Simulation summary

Q: What does DFT-r2SCAN give for RbLiPdF6 (P312)?
A: The formation enthalpy is -2.29 eV atom⁻¹.

Task: estimate the DFT-r2SCAN result for Ni8Ga2P (Immm, orthorhombic).
Answer: formation enthalpy -0.31 eV atom⁻¹

Q: What does DFT-r2SCAN give for VPd12Cu3 (P4/mmm, tetragonal)?
A: The formation enthalpy is -0.12 eV atom⁻¹.

Task: estimate the DFT-r2SCAN result for NbFe4B2 (Cmmm, orthorhombic).
Answer: formation enthalpy -0.27 eV atom⁻¹